Within PBEsol on HSE06 geometries, Hf on Al's site next to Sc on Al's site in wurtzite AlN (P63mc) (charge 0, spin 1/2, about C1 symmetry, nucleus: Al with 4 N at 1.88 to 1.89 Å, 5.4 Å from the atom with the most spin) (remark: the isotropic part lacks core polarization) is found to have an isotropic hyperfine parameter a for ²⁷Al of 23.8 MHz and a ²⁷Al anisotropic hyperfine constant b (A∥ = a + 2b) of 0.78 MHz.